First-principles data

SrHfZrIr2 [I-4m2, #119]
functional: r²SCAN
absolute value of eQV_zz/h at the hafnium nucleus: 1681 MHz
frequency of the uppermost Hf NQR line: 360 MHz

Mn6FeZnN2 [P4/mmm, #123]
functional: r2SCAN+SOC
Fe orbital moment for magnetization along the c axis: 0.053 μB
Zn orbital moment for magnetization along the c axis: -0.002 μB
mL(Fe) with spins along the a direction: 0.028 μB
mL(Zn) with spins along the a direction: -0.001 μB

C3H3NO2S2 [P21/c, #14]
functional: r2SCAN+rVV10 shifted to the HSE06 gap
Abbe coefficient: 8.0

benitoite-type KMgP3O9, C atom occupying an O lattice site, site 12l at 0.07 0.41 0.12
functional: r2SCAN with HSE06 band edges
(+/2+) charge transition level above the VBM: 1.36 eV

MnAuSe2 [R-3m, #166]
functional: r²SCAN
electric field gradient (EFG) Vzz at gold nuclei: -40.9 ×10²¹ V/m²
EFG asymmetry parameter η at the Au site: 0.00

La5InGe2 [I4/mcm, #140]
functional: r²SCAN
electric field gradient (EFG) Vzz at indium nuclei: -0.69 ×10²¹ V/m²
EFG asymmetry parameter η at the In site: 0.00
absolute value of eQV_zz/h at the indium nucleus: 12.9 MHz
frequency of the uppermost In NQR line: 2.14 MHz
electric field gradient (EFG) Vzz at germanium nuclei: 4.85 ×10²¹ V/m²
EFG asymmetry parameter η at the Ge site: 0.89

PtCu3Au2 [Cmmm]
functional: r²SCAN
electric field gradient (EFG) Vzz at platinum nuclei: 9.00 ×10²¹ V/m²
EFG asymmetry parameter η at the Pt site: 0.08

CrMnNi2 [I-4m2, #119]
functional: r2SCAN+SOC
anisotropy constant K: 0.14 MJ/m³
anisotropy energy E_ani: 0.021 meV per magnetic atom
anisotropy field Ba: 1.4 T
magnetic hardness parameter: 1.65
theoretical limit of the magnetic energy product (BH)_max: 13 kJ/m³

Cu2O3 [Fdd2, #43], holes
functional: HSE06+SOC
remark: The holes are so heavy that they may hop rather than move in bands, which the calculation assumes
Seebeck coefficient S at T = 600 K and doping concentration 1e+18 cm⁻³: 862 μV K⁻¹
Seebeck coefficient S at T = 600 K and doping concentration 1e+19 cm⁻³: 663 μV K⁻¹
Seebeck coefficient S at T = 600 K and doping concentration 1e+20 cm⁻³: 465 μV K⁻¹
Seebeck coefficient S at T = 600 K and doping concentration 1e+21 cm⁻³: 268 μV K⁻¹

SrSnF6 [Fm-3m, #225], Sb atom occupying a Sn lattice site, in the growth that favours it most
functional: r2SCAN with HSE06 band edges
energy of formation for net charge 0 with the electron chemical potential at the VBM: 1.42 eV

Al0.867Co0.133P [F-43m, #216], substitutionally disordered alloy
functional: r²SCAN
average magnitude of the local Co spin moment (atomic spheres): 1.24 μB

Sr7Y6F31 [R3, #146]
functional: r²SCAN
magnetization M: 0.0 μB per atom

Sc2S3 [Fddd, #70], Gd atom occupying a Sc lattice site, site 16g at 0.12 0.12 0.38, in the growth that favours it most
functional: r2SCAN with HSE06 band edges
energy of formation for net charge 0 with the electron chemical potential at the VBM: 0.35 eV

YNiIrGe2 [P4/nmm, #129], Mössbauer signal from 193Ir nuclei
functional: r²SCAN
QS(Ir): 1.31 mm/s
electric field gradient (EFG) Vzz at iridium nuclei: 8.48 ×10²¹ V/m²
EFG asymmetry parameter η at the Ir site: 0.00

Na2Ce2Cl7 [Imm2, #44]
functional: r2SCAN+U shifted to the HSE06 gap
index of refraction n for 589 nm light: 1.51

AuBS2 [C2/c, #15]
functional: r2SCAN+rVV10 and r2SCAN
electron effective mass including polaronic renormalisation: 1.5 mₑ

Nb2S2ICl [Imm2]
functional: r2SCAN shifted to the HSE06 gap
direct optical absorption coefficient α at λ = 589 nm: 25 per μm

GaPSe3S [P1]
functional: r2SCAN+rVV10
rms displacement of Ga along the a axis at 298 K: 0.106 Å
root mean square displacement (RMSD) of Ga along the crystallographic b axis at 298 K: 0.108 Å
u_rms,∥c(Ga, 298 K): 0.105 Å
rms displacement of P along the a axis at 298 K: 0.097 Å
root mean square displacement (RMSD) of P along the crystallographic b axis at 298 K: 0.099 Å
u_rms,∥c(P, 298 K): 0.094 Å

Y2AuZn [P4/mmm, #123], Mössbauer signal from 197Au nuclei
functional: r²SCAN
QS(Au): -0.95 mm/s
electric field gradient (EFG) Vzz at gold nuclei: -8.92 ×10²¹ V/m²
EFG asymmetry parameter η at the Au site: 0.00

Ca2Mn2Ge2N [C2/m, #12]
functional: r2SCAN+SOC
Mn orbital moment for magnetization along the b axis: 0.006 μB
Ge orbital moment for magnetization along the b axis: 0.001 μB
Mn orbital moment for magnetization along [304]: 0.009 μB
Ge orbital moment for magnetization along [304]: 0.003 μB

Ba2RhPt [R3m]
functional: r2SCAN+rVV10
electric field gradient (EFG) Vzz at rhodium nuclei: -1.28 ×10²¹ V/m²
electric field gradient (EFG) Vzz at platinum nuclei: 9.21 ×10²¹ V/m²
EFG asymmetry parameter η at the Pt site: 0.00

CoRh9Pt2 [P4/mmm, #123]
functional: r2SCAN+SOC
Co orbital moment for magnetization along [110]: 0.072 μB
Pt orbital moment for magnetization along [110]: -0.012 μB

R-3c Ga2O3(10-11) on P63mc BeO(10-10)
functional: r2SCAN+rVV10
separation work: 2.51 J m⁻²
interface dipole potential step ΔV: 0.09 eV

Hf2Cr3Ir [P63/mmc, #194]
functional: r2SCAN+SOC
anisotropy constant K: 1.14 MJ/m³
anisotropy energy E_ani: 0.23 meV per magnetic atom

Cs2CdFe(CN)6 [Fm-3m, #225], free carriers (electrons)
functional: HSE06+SOC
peak thermoelectric power factor per relaxation time at 300 K for a thermopower magnitude of 100 μV/K or more: 3.1 ×10¹⁰ W/(m K² s)
peak thermoelectric power factor per relaxation time at 600 K for a thermopower magnitude of 100 μV/K or more: 7.6 ×10¹⁰ W/(m K² s)

TbAu2Si2 [I4/mmm, #139]
functional: r²SCAN
electric field gradient (EFG) Vzz at gold nuclei: -12.1 ×10²¹ V/m²
EFG asymmetry parameter η at the Au site: 0.00
absolute value of eQV_zz/h at the gold nucleus: 160 MHz
frequency of the uppermost Au NQR line: 79.8 MHz
electric field gradient (EFG) Vzz at silicon nuclei: -0.03 ×10²¹ V/m²

Cr2FeNi [Cmm2]
functional: r²SCAN
3d-projected electron count per Cr site in the occupied bands: 5.1
Cr 3d-band center vs. EF (occupied states): -2.42 eV
3d-projected electron count per Fe site in the occupied bands: 6.7
Fe 3d-band center vs. EF (occupied states): -2.89 eV
3d-projected electron count per Ni site in the occupied bands: 8.8
Ni 3d-band center vs. EF (occupied states): -2.17 eV

AgZnGaS3 [Cm, #8]
functional: r²SCAN
root-mean-square displacement of Ag along one axis at 298 K: 0.157 Å
root-mean-square displacement of Zn along one axis at 298 K: 0.115 Å
root-mean-square displacement of Ga along one axis at 298 K: 0.100 Å
root-mean-square displacement of S along one axis at 298 K: 0.104 Å

SrRh(BO3)2 [R-3, #148]
functional: r²SCAN
Curie point: 75 K
magnetic transition temperature from mean-field theory (MFT): 111 K
Curie-Weiss temperature θCW: 111 K
spin-wave bandwidth: 86 meV
magnon stiffness constant D: 172 meV Å²
Aex: 0.61 pJ/m

Ca2Pt3Si [R-3m, #166]
functional: r²SCAN
electric field gradient (EFG) Vzz at platinum nuclei: -18.4 ×10²¹ V/m²
EFG asymmetry parameter η at the Pt site: 0.88

F-43m BeSe(110) on I-43d Bi4Ge3O12(110)
functional: r2SCAN+rVV10 with HSE06 band edges
conduction-band offset (film minus the substrate): 0.56 eV

LaY2Bi2 [P4/mbm, #127]
functional: r2SCAN+rVV10
N_5d(EF) of La in states/(eV·La atom): 0.62
N_4f(EF) of La in states/(eV·La atom): 0.049
N_4d(EF) of Y in states/(eV·Y atom): 0.48
N_6s(EF) of Bi in states/(eV·Bi atom): 0.004
N_6p(EF) of Bi in states/(eV·Bi atom): 0.052